DFT results

Within r2SCAN, the lanthanum cobalt antimonide LaCoSb3 [Pbcm] is found to have a formation energy of -0.63 eV/atom.
CoO2 [C2/m] was studied in r2SCAN+U, where its formation energy equals -0.86 eV/atom.
Cu2HgSiTe2Se2 [C2] was studied in r2SCAN+rVV10, where its formation energy equals -0.22 eV/atom.
the Sc-Fe-Al compound Sc4FeAl3 [P4/mmm] was studied in r2SCAN, where its formation energy equals -0.37 eV/atom.